Calculated properties

With PBEsol, we obtain for MgSc$_{2}$Ti (P4/mmm, No. 123) a DOS within ~0.2 eV of E$_{F}$ of 1.073 states/eV per atom, an avg. Fermi velocity v$_{F}$ of 1.899 10⁵ m/s, a G$_{VRH}$ of 34.57 GPa, an E$_{VRH}$ of 87.23 GPa, a c$_{11}$ of 112.7 GPa and a c$_{12}$ of 20.15 GPa.
Calculations on H$_{6}$KNa$_{4}$Rb (C2/m, No. 12) with r2SCAN yield a mean K–neighbor distance (8 nearest neighbors) of 3.031 Å and a mean Rb–neighbor distance (8 nearest neighbors) of 3.045 Å.
Calculations on CdInScSe$_{3}$ (Cmcm, No. 63) with TM yield an average volume per atom of 25 Å³ per atom.
Calculations on HfNb$_{2}$P$_{6}$Sc$_{3}$ (C2/m, No. 12) with PET-OMAD-S (machine-learned potential) yield a lowest q = 0 optical phonon frequency ν$_{opt}$ (minus sign if imaginary) of 47.34 cm^-1.
Calculations on Au$_{2}$HgTe$_{2}$ (Pmmn, No. 59) with HSE06 (remark: doubtful) yield a DOS within ~0.2 eV of E$_{F}$ of 0.352 states/eV per atom.
Calculations on Mg2SnGeN4 (Pc) with r2SCAN yield a CBM effective mass of 0.22 m_e.
Calculations on ZrRhSb (F-43m) (+1.5% biaxial strain in the (110) plane) with r2SCAN yield a calculated minimum direct band gap of 2.064 eV.
Calculations on AuBaGaSr (R3m, No. 160) with HSE06 yield a calculated bandgap of 0.0 eV.
Calculations on γ′-Ni3Al (Pm-3m) (+2% uniaxial strain along [001]) with HSE06 yield a net magnetization of 0.3 μB per atom. Experiment gives unstrained Ni3Al (L12, Pm-3m) a saturation moment per atom of 0.0575 μB.
Calculations on Ba$_{2}$La$_{4}$O$_{7}$S (R3m, No. 160) (biaxially strained by +4.5% in the (0001) plane) with PBEsol yield an average volume per atom of 22 Å³ per atom.
With AM05+SOC, we obtain for HfFe5S6 (P-31m) (remark: not the ground state) a net magnetization of 0.5 μB per atom.
With PBEsol, we obtain for NiPt$_{2}$W (I4/mmm, No. 139) a DOS within ~0.2 eV of E$_{F}$ of 0.688 states/eV per atom, an avg. Fermi velocity v$_{F}$ of 3.488 10⁵ m/s, a G$_{VRH}$ of 129.4 GPa, an E$_{VRH}$ of 340.5 GPa, a c$_{11}$ of 403.4 GPa and a c$_{12}$ of 266.2 GPa.
Calculations on HfInS$_{2}$ (R$\bar{3}$m, No. 166) with r2SCAN yield a ρ of 6.044 g/cm^3, a ⟨d$_{NN}$⟩ of 2.651 Å, an a of 3.558 Å, a c-axis lattice parameter of 26.87 Å and a ⟨d$_{NN}$⟩ (S site, 3-fold coordination) of 2.540 Å.
Calculations on NaRhS$_{2}$ (P$\bar{3}$m1, No. 164) with HSE06 yield a calculated bandgap of 2.0 eV.
Calculations on CsF$_{6}$GeLi (P312, No. 149) (biaxially strained by -1.5% in the (0001) plane) with r2SCAN+rVV10 yield an E$_{strained}$ − E$_{unstrained}$ of 1.340 meV atom⁻¹ and an avg. in-plane stress (+ = tension) of -0.906 GPa.
Calculations on Al$_{3}$GaLuTi$_{2}$ (Fmm2, No. 42) with r2SCAN yield a ρ of 5.670 g/cm^3, a ⟨d$_{NN}$⟩ of 2.696 Å, an a of 5.404 Å, a b lattice parameter of 9.520 Å, a c-axis lattice parameter of 9.594 Å and a mean Ga–neighbor distance (9 nearest neighbors) of 2.785 Å.